Calculated properties

MgMnOS (Cm) / DFT (PBE) / length of lattice vector a 6.075 Å / cell parameter along the b axis 3.247 Å / cell length c 6.210 Å / volumetric mass density 3.777 g/cc / mean distance to the closest neighbouring atom 2.221 Å / β angle of the conventional unit cell 114.0 deg
Rb2Y2S3O (Pm) / DFT (PBEsol) / cell volume per atom 24.5 Å3/atom
intermetallic MgIn3 (Pm-3m) / DFT (PBE) / formation enthalpy -0.05 eV atom⁻¹
VSnSe4 (vanadium tin selenide) (P-3m1), (0001) in-plane biaxial strain of +2.25% / PBE+D3(BJ) / length of lattice vector a 3.731 Å / cell length c 11.35 Å / volumetric mass density 5.893 g/cc / mean distance to the closest neighbouring atom 2.630 Å / minimum first-shell distance around V 2.559 Å / longest V–neighbour distance in the first coordination sphere 2.559 Å
AuZn2 (I4/mmm), +0.75% uniaxial strain along [110] / vdW-DF-cx / mean density of states in a window of roughly ±0.2 eV centred on E_F 0.236 states/eV per atom / average v_F 12.05 10⁵ m/s
NbMo2CN2 (P3m1) / SevenNet-0 (machine-learned potential) / Hill shear modulus 106.3 GPa / Hill-averaged Young's modulus 285.8 GPa / elastic constant C11 432.3 GPa / elastic constant C12 259.9 GPa / elastic constant C13 184.8 GPa / elastic constant C33 647.4 GPa
ordered Rb0.4K0.6Cl (C2/m), (001) in-plane biaxial strain of -2% / DFT (PBEsol) / longest Rb–neighbour distance in the first coordination sphere 3.399 Å / strain perpendicular to the (001) plane 2.318 %
ordered In0.75Ga0.25As0.25Sb0.75 (Pmm2), applied [100]–[010] shear of +3.6% / PET-MAD-S 1.6 (machine-learned potential) / elastic strain energy 1.994 meV atom⁻¹ / shearing stress (τ) 0.566 GPa
MgPd3 (Cmmm), -3.6% uniaxial strain along [001], other dimensions held / DFT (PBE) / mean distance to the closest neighbouring atom 2.735 Å / minimum first-shell distance around Mg 2.735 Å / longest Mg–neighbour distance in the first coordination sphere 2.870 Å
ReMoSSe3 (P3m1) / HSE06 hybrid DFT / net magnetic moment μ 0.17 μB per atom
α-cristobalite SiO2 (P41212) / SevenNet-l3i5 (machine-learned potential) / ΔE (vs. P6522 phase) -8.36 meV atom⁻¹
intermetallic Mn2Fe3Ni7 (Fmmm), (001) in-plane biaxial strain of +1% / MEAM (force field) / cell volume per atom 11.6 Å3/atom
La2FeAlO6 (lanthanum iron aluminum oxide) (R-3) / CHGNet 0.3.0 (machine-learned potential) / cell volume per atom 11.8 Å3/atom
spinel CuGa2O4 (Fd-3m) / WC / mean density of states in a window of roughly ±0.4 eV centred on E_F 0.460 states/eV per atom / spin polarization ratio near the Fermi energy -72.15 % / maximum local spin moment 0.602 μ_B
Ge3C (P3m1) / DFT-LDA / lowest zone-center optical phonon frequency (negative if imaginary) 72.93 1/cm
Ga3B3N5P (P-6m2), lattice fixed to that of Al3B3N5P / rev-vdW-DF2 / mean distance to the closest neighbouring atom 1.722 Å / average Ga-site bond length (3 nearest neighbors) 1.722 Å